1. triclinic BiTaO₄, niobium substitutional on bismuth (site 1 of 2), 1 in 4: DFT-PBEsol net spin moment of the cell 2 μB
2. Pd₇Ni (Fm3̄m), neutral vacancy on the palladium sublattice (next to 2 Ni and 10 Pd), 32-atom cell: DFT-PBEsol (remark: doubtful) net spin moment of the cell 10.77 μB
3. Mg₂YBiO₆ (R3), tungsten substitutional on bismuth, 1 in 4: DFT-HSE06 (remark: doubtful) net spin moment of the cell 0.000 μB, largest spin moment on one atom 0.000 μB
4. 2H-SnS₂, copper substitutional on tin, 1 in 9: r2SCAN+rVV10 net spin moment of the cell 1 μB, largest spin moment on one atom 0.293 μB
5. GaAl3N4 (P-4m2), neutral Al vacancy (site 2 of 2), 32-atom cell: DFT (LDA) net spin moment of the cell 0.936 μB, largest spin moment on one atom 0.158 μB
6. Al₂TiO₅ (Cmc2₁), silicon substitutional on aluminum (site 1 of 2), 1 in 12: DFT-r2SCAN net spin moment of the cell 1 μB, largest spin moment on one atom 0.516 μB
7. β-Ga₂O₃ (C2/m), calcium substitutional on gallium (4-fold site), 1 in 12: DFT-PBEsol net spin moment of the cell 1 μB, largest spin moment on one atom 0.158 μB
8. NaSrLaBr₆ (P3), neutral sodium self-interstitial, 27-atom cell: DFT-PBEsol (remark: doubtful: the moment doesn't fit the electron count, so bands are partly filled on this k-mesh) net spin moment of the cell 0.781 μB, largest spin moment on one atom 0.187 μB